Simulation summary

According to PET-OMat-S (machine-learned potential), In2LuY3Zn2 [P-4m2] has a bulk modulus B of 60 GPa.

At the PET-OMAD-S (machine-learned potential) level, B2NiW2 [Immm] shows a bulk modulus B of 315 GPa.

According to PBEsol, BaSnN2 [I-42d] has a bulk modulus B of 87 GPa.

According to HSE06, CoRuTa [P63/mmc] has a bulk modulus B of 292 GPa.

At the HSE06 level, CuAg3 [P-6m2] shows a bulk modulus B of 94 GPa.

According to PBEsol, Cd3S2Se4Zn3 [P3m1] has a bulk modulus B of 60 GPa.

At the PET-MAD-S 1.6 (machine-learned potential) level, Ag2CsNaSe2 [P-3m1] shows a bulk modulus B of 31 GPa.

According to PET-MAD-S 1.6+D3(BJ) (machine-learned potential), Br2I4Na2Pt [P-1] has a bulk modulus B of 17 GPa.

At the HSEsol+SOC level, Ca4TaSbN6 [C2] shows a bulk modulus B of 123 GPa.

According to MACE-MPA-0 (machine-learned potential), CuPd2Sn4 [R-3m] has a bulk modulus B of 71 GPa.

At the HSE06 level, AuMg2Zn3 [R-3m] shows a bulk modulus B of 80 GPa.

According to PBEsol, HfInNiRh [F-43m] has a bulk modulus B of 177 GPa.

At the PBEsol level, Be4Cd3S6Se [R3m] shows a bulk modulus B of 72 GPa.

According to PBEsol, Al2LaNi5 [I4/mmm] has a bulk modulus B of 132 GPa.

At the MACE-MPA-0 (machine-learned potential) level, Mg2TiAl [P4/mmm] shows a bulk modulus B of 65 GPa.

At the vdW-DF3-opt2 level, Sr3As2 [P-3m1] shows a bulk modulus B of 35 GPa.

According to PBEsol, BaPtCdSn2 [Imm2] has a bulk modulus B of 65 GPa.

At the HSE06 level, HfFe4Pd [F-43m] shows a bulk modulus B of 146 GPa.

At the SevenNet-l3i5 (machine-learned potential) level, NiAu4Li [P4/mmm] shows a bulk modulus B of 105 GPa.

According to PBEsol, AcK2LuSe4 [P2/m] has a bulk modulus B of 36 GPa.

At the PBEsol level, ordered WGe0.25Si1.75 [Pmm2] shows a bulk modulus B of 227 GPa.

At the PBEsol level, thortveitite-type cadmium pyrovanadate shows a bulk modulus B of 94 GPa.

According to PET-OMat-S (machine-learned potential), GaGeLa2Zn2 [P-6m2] has a bulk modulus B of 62 GPa.

At the HSE06 level, AlZr5 [Cmmm] shows a bulk modulus B of 99 GPa.

According to HSE06, Cs2TeBr3Cl3 [Cm] has a bulk modulus B of 8 GPa.

According to MACE-MPA-0 (machine-learned potential), TiPtZnIn [F-43m] has a bulk modulus B of 140 GPa.

According to PET-MAD-S 1.6 (machine-learned potential), BiLiRhY [F-43m] has a bulk modulus B of 85 GPa.

According to PBEsol, Cu2In2SbSn [P-4m2] has a bulk modulus B of 72 GPa.

At the PBEsol level, Al2CuTa [P4/mmm] shows a bulk modulus B of 153 GPa.

At the PBEsol level, MnP4Ru [P2/m] shows a bulk modulus B of 184 GPa.

According to SevenNet-0 (machine-learned potential), GaNbO4 (gallium niobate) [F-43m] has a bulk modulus B of 81 GPa.

According to PET-OMAD-S (machine-learned potential), CdGeLi2S2Se2 [C2] has a bulk modulus B of 39 GPa.